Simulation summary

RbTmO2 (R-3m, No. 166) | HSE06 (remark: doubtful: the run may have ended in a false, metastable or unconverged electronic or spin state) | density of states within about 0.2 eV of the Fermi energy 0.785 states/eV per atom | spin polarisation in the vicinity of the Fermi level -100 %
Co2Ni3 (R-3m, No. 166) | PBEsol | density of states within about 0.2 eV of the Fermi energy 1.148 states/eV per atom | spin polarisation in the vicinity of the Fermi level -72.57 % | GH 119.5 GPa | isotropic Young's modulus in the Voigt–Reuss–Hill (VRH) scheme 306.4 GPa | elastic stiffness c11 427.3 GPa | elastic stiffness c12 158.3 GPa [experimental value: Co0.4Ni0.6 (alloy, Fm-3m): Young's modulus = 199.07 GPa (film, electrodeposited)]
Ti4MoN4 (001) surface (I4/m, No. 87), 8.4-Å-thick slab | HISS | density of states within about 0.2 eV of the Fermi energy 0.350 states/eV per atom
InSnBi (P3m1, No. 156) | HSE06 | density of states within about 0.2 eV of the Fermi energy 0.464 states/eV per atom | mean carrier speed at the Fermi energy 12.34 10⁵ m/s
YPtP (11-20) surface (P-6m2, No. 187), 6.1-Å-thick slab | WC | density of states within about 0.2 eV of the Fermi energy 0.389 states/eV per atom
TiW2 (I4/mmm), (001) surface, 19.0 Å film | PBEsol | density of states within about 0.2 eV of the Fermi energy 1.135 states/eV per atom
Zr2CrN3 (010) surface (Immm, No. 71), 9.0-Å-thick slab | optPBE-vdW | density of states within about 0.2 eV of the Fermi energy 0.298 states/eV per atom | maximum atom-resolved spin moment 3.113 Bohr magnetons
Ta2WGe6 (C222, No. 21) | r2SCAN | density of states within about 0.2 eV of the Fermi energy 0.266 states/eV per atom
CaPt2AlGe (100) surface (P4/nmm, No. 129), 8.2-Å-thick slab | r2SCAN | density of states within about 0.2 eV of the Fermi energy 0.456 states/eV per atom
Ti5Ru4Al (P4/mmm, No. 123) | r2SCAN | density of states within about 0.2 eV of the Fermi energy 0.494 states/eV per atom
Si2CGe (Fmm2, No. 42) | PBEsol | density of states within about 0.2 eV of the Fermi energy 0.076 states/eV per atom
SrPdNiGa5 (010) surface (Imm2, No. 44), 7.1-Å-thick slab | LDA | density of states within about 0.2 eV of the Fermi energy 0.539 states/eV per atom